DFT results

- ordered In₀.₅Ga₀.₅Bi (R3m): DFT (r2SCAN) near-Fermi-level density of states (DOS, window half-width ≈ 0.4 eV) 0.114 states/eV per atom
- C₃HFTe₃ (P2₁/c), at a pressure of 4 GPa: r2SCAN+D4+SOC near-Fermi-level density of states (DOS, window half-width ≈ 0.4 eV) 0.143 states/eV per atom
- Ni3 O7 Zn1 (R3̄), under biaxial strain of -1% in the (0001) plane: DFT (r2SCAN) (remark: doubtful) hole conductivity effective mass (directional harmonic mean) 6.097 m_0
- WAlO4 (Cmmm), -0.75% biaxial strain in the (001) plane: DFT (PBEsol) near-Fermi-level density of states (DOS, window half-width ≈ 0.2 eV) 0.216 states/eV per atom, strain energy per atom 1.778 meV atom⁻¹, ⟨σ∥⟩ (tension positive) -3.893 GPa
- Co1 Mo4 Ni1 Ru6 (Cm), -1.5% uniaxial deformation along [001]: DFT (r2SCAN) V/N 14 Å³ per atom
- Co2FeNi3 (P4/mmm): DFT (PBEsol) (remark: without LO-TO splitting) highest Γ-point phonon frequency 280 cm^-1
- Ag1 N4 Na1 Ta2 (P1), at a pressure of 4 GPa: DFT (r2SCAN) me* 0.56 m_0
- ordered Ta₂.₅Nb₀.₅Si₂ (P4/m): PET-OMat-S (machine-learned potential) V/N 16 Å³ per atom